Crystal & Symmetry & Theory & Compression modulus [GPa] & lab value \\
\hline
Se$_{5}$S & P2/c, monoclinic & DFT-r2SCAN & 11 & - \\
TlScS2 & R-3m & r2SCAN+rVV10 & 59 & - \\
MoGeSi & P3$_{2}$12, trigonal & DFT-r2SCAN & 198 & - \\
TiWO$_{5}$ & P2$_{1}$/c, monoclinic & r2SCAN+U & 131 & - \\
Cs$_{3}$TaNb$_{2}$O$_{6}$F$_{6}$ & Pc, monoclinic & DFT-r2SCAN & 57 & - \\
Ca$_{6}$FeN$_{5}$ & P6$_{3}$/mcm, hexagonal & DFT-r2SCAN & 83 & - \\
MgSn$_{3}$Sb$_{3}$As & P4mm, tetragonal & DFT-r2SCAN & 43 & - \\
CsBe$_{2}$I$_{5}$ & P31m, trigonal & DFT-r2SCAN & 10 & - \\
tellurium(IV) oxide & P$\bar{4}$2$_{1}$m, tetragonal & DFT-r2SCAN & 33 & TeO2 (tetragonal, P41212): bulk modulus = 47.35 GPa (298 K, adiabatic, Hill average from single-crystal constants, ultrasonic pulse) \\
La$_{2}$Ni$_{2}$In & P4/mbm, tetragonal & DFT-r2SCAN & 67 & - \\
MgGa$_{2}$Te$_{2}$Se$_{2}$ & C2, monoclinic & r2SCAN+rVV10 & 36 & - \\
NiGaAlO4 & Imma & r2SCAN+U+rVV10 & 216 & - \\
Sr$_{2}$Ca$_{4}$SnGeS$_{8}$ & Cm, monoclinic & r2SCAN+rVV10 & 52 & - \\
HfTi$_{2}$B$_{6}$ & C2/m, monoclinic & r2SCAN+rVV10 & 260 & - \\
TcMn$_{3}$Si$_{4}$ & R3, rhombohedral & DFT-r2SCAN & 170 & - \\
lead metastannate & R3c, rhombohedral & r2SCAN+rVV10 & 144 & - \\
Y2NBr2 & P-3m1 & DFT-r2SCAN & 32 & - \\
Ti$_{3}$B$_{2}$C$_{2}$ & R$\bar{3}$m, rhombohedral & DFT-PBEsol & 262 & - \\
Ca3LaTi4N8 & Cmm2 & DFT-r2SCAN & 144 & - \\
Li$_{3}$ScMo$_{2}$Ir$_{6}$ & Immm, orthorhombic & r2SCAN+rVV10 & 221 & - \\
Be$_{19}$CrO$_{20}$ & P$\bar{4}$m2, tetragonal & r2SCAN+U & 221 & - \\
TlSrHfTaO$_{6}$ & P4/nmm, tetragonal & DFT-r2SCAN & 185 & - \\
CdCr$_{2}$Te$_{3}$ & I$\bar{4}$m2, tetragonal & r2SCAN+rVV10 & 46 & - \\
Hf$_{6}$BC$_{5}$ & C2/m, monoclinic & DFT-r2SCAN & 231 & - \\